Calculated properties

formula  system  method  remark  result
vitreous MgSiO$_3$  one He atom  r²SCAN on r²SCAN+rVV10 geometries  not checked against measurements; a learned potential made the glass  median of E$_{TS}$ − E$_{gas}$ for permeation over 5 cells (TS: highest point of the easiest path through the glass, gas: free-gas reference state) 1.05 eV; median diffusion activation energy E$_D$ (5 cells, maximum along the most favourable pathway through the glass, measured from the most stable site) 0.97 eV
amorphous GeSe  one Ar atom, at one cell's bottleneck, in a ring of 8 Ge and 5 Se atoms, centred 1.97 Å from the nearest atom of the undisturbed glass, closest contact Ar to Se 2.93 Å  r²SCAN on r²SCAN+rVV10 geometries  not checked against measurements; a learned potential made the glass; the top is approximate, as no saddle converged  permeation barrier (highest point on the lowest-barrier path through the glass, relative to the free gas) 1.77 eV; activation energy for diffusion, from the most stable site to the top of the easiest path through the glass 1.75 eV
silicon-rich hydrogenated amorphous silicon nitride (SiN:H) with 13% H (modelled as Si52N56H16)  one H2 molecule  r²SCAN on r²SCAN+rVV10 geometries  not checked against measurements; the glass is a bond-switching model; in some cells what the saddle joins is unconfirmed, or a lower path may be missing, or the top is approximate, as no saddle converged  median of E$_{TS}$ − E$_{gas}$ for permeation over 5 cells (TS: highest point of the easiest path through the glass, gas: free-gas reference state) 1.69 eV; median diffusion activation energy E$_D$ (5 cells, maximum along the most favourable pathway through the glass, measured from the most stable site) 1.56 eV
vitreous GeS$_2$  one CO2 molecule, at one supercell's bottleneck, with a closest O–S contact of 2.82 Å and its centre 2.53 Å from the nearest atom of the empty host  r²SCAN on r²SCAN+rVV10 geometries  not checked against measurements; a learned potential made the glass  permeation barrier (highest point on the lowest-barrier path through the glass, relative to the free gas) 0.61 eV; activation energy for diffusion, from the most stable site to the top of the easiest path through the glass 0.77 eV